AgMg$_{3}$ (Pmmn, No. 59)
functional: r2SCAN meta-GGA
states at the Fermi level per eV per atom of its element (Ag 4d): 0.025